DFT results

GGA-PBEsol run on OsFeSb3As [Pm], +1.5% uniaxial strain along [010] finished: mean density of states in a window of roughly ±0.2 eV centred on E_F = 0.376 states/eV per atom, strain energy = 2.656 meV atom⁻¹, uniaxial tensile stress (negative in compression) = 2.712 GPa
GGA-PBEsol run on AuCuZn2Si2 [F222, orthorhombic] finished: mean density of states in a window of roughly ±0.2 eV centred on E_F = 0.317 states/eV per atom
LDA run on Fe4Co [R-3m, rhombohedral], under biaxial strain of -1.2% in the (0001) plane (remark: doubtful) finished: mean density of states in a window of roughly ±0.2 eV centred on E_F = 1.571 states/eV per atom
optB88-vdW run on HfZrN2 [P4/mmm], +2.4% biaxial strain in the (001) plane, other dimensions held finished: mean density of states in a window of roughly ±0.2 eV centred on E_F = 0.329 states/eV per atom, average Fermi velocity = 9.616 10⁵ m/s
GGA-PBEsol run on MgAl3 [Cmmm, orthorhombic], under biaxial strain of -3% in the (001) plane finished: mean density of states in a window of roughly ±0.2 eV centred on E_F = 0.373 states/eV per atom, avg. in-plane stress (+ = tension) = -4.552 GPa
GGA-PBEsol run on Mn2CoPdGe2 [P-6m2, hexagonal] finished: mean density of states in a window of roughly ±0.2 eV centred on E_F = 0.749 states/eV per atom, spin polarization P close to the Fermi level = -15.64 %, maximum spin magnetic moment on a single atom = 2.744 μB
WC run on AuGaAl [F-43m, cubic] finished: mean density of states in a window of roughly ±0.2 eV centred on E_F = 0.292 states/eV per atom, average Fermi velocity = 11.50 10⁵ m/s
GGA-PBEsol run on ordered In0.5Al0.5 [R-3m, rhombohedral] finished: mean density of states in a window of roughly ±0.2 eV centred on E_F = 0.448 states/eV per atom, average Fermi velocity = 13.49 10⁵ m/s
r²SCAN run on HfSnSe2Te2, isolated sheet, at the lattice parameters of HfTiSe2Te2 finished: mean density of states in a window of roughly ±0.2 eV centred on E_F = 0.246 states/eV per atom
LDA run on CrTiN2 [P4/mmm, tetragonal] finished: mean density of states in a window of roughly ±0.2 eV centred on E_F = 0.495 states/eV per atom, average Fermi velocity = 4.185 10⁵ m/s, spin polarization P close to the Fermi level = 17.16 %, maximum spin magnetic moment on a single atom = 2.172 μB
GGA-PBE run on Fe4Co2PtNi [Amm2], -2.4% uniaxial strain along [100] finished: mean density of states in a window of roughly ±0.2 eV centred on E_F = 0.747 states/eV per atom, spin polarization P close to the Fermi level = -59.34 %, maximum spin magnetic moment on a single atom = 2.774 μB
GGA-PBEsol run on Mn2AlGa2 [Cmmm, orthorhombic] finished: mean density of states in a window of roughly ±0.2 eV centred on E_F = 0.623 states/eV per atom, spin polarization P close to the Fermi level = -28.11 %, maximum spin magnetic moment on a single atom = 2.481 μB
GGA-PBE run on ordered Ta0.25Nb0.75C [C2/m, monoclinic] finished: mean density of states in a window of roughly ±0.2 eV centred on E_F = 0.358 states/eV per atom
revPBE run on iron(II) bromide (FeBr2), isolated sheet finished: mean density of states in a window of roughly ±0.2 eV centred on E_F = 0.817 states/eV per atom, spin polarization P close to the Fermi level = -100 %, maximum spin magnetic moment on a single atom = 3.488 μB
GGA-PBE run on ordered Ta0.75Nb0.25Ru [Pmmm, orthorhombic], 3 GPa finished: mean density of states in a window of roughly ±0.2 eV centred on E_F = 0.854 states/eV per atom
r2SCAN+rVV10 run on MAX-phase V2GaN, -2% strain applied along the [0001] axis finished: mean density of states in a window of roughly ±0.2 eV centred on E_F = 0.691 states/eV per atom
optB88-vdW run on TaPtS4 [P2/m], at 0.5 GPa finished: mean density of states in a window of roughly ±0.2 eV centred on E_F = 0.570 states/eV per atom
GGA-PBEsol run on Ga3AsBi2 [P3m1, trigonal] finished: mean density of states in a window of roughly ±0.2 eV centred on E_F = 0.116 states/eV per atom
RPBE run on Ni3Sn2Bi2 [Cm, monoclinic] finished: mean density of states in a window of roughly ±0.2 eV centred on E_F = 0.433 states/eV per atom
GGA-PBEsol run on NiAu2AgSn4 [P2/m, monoclinic] finished: mean density of states in a window of roughly ±0.2 eV centred on E_F = 0.364 states/eV per atom
r2SCAN+rVV10 run on PbCdTe2 [P-6m2, hexagonal] finished: mean density of states in a window of roughly ±0.2 eV centred on E_F = 0.265 states/eV per atom
PBE+D3(BJ) run on Li2C3 [C2/m, monoclinic] finished: mean density of states in a window of roughly ±0.2 eV centred on E_F = 0.144 states/eV per atom
WC run on PtCu4 [Immm], +0.8% biaxial strain in the (001) plane finished: mean density of states in a window of roughly ±0.2 eV centred on E_F = 0.350 states/eV per atom
WC run on D023 ZrAl3 [I4/mmm] finished: mean density of states in a window of roughly ±0.2 eV centred on E_F = 0.269 states/eV per atom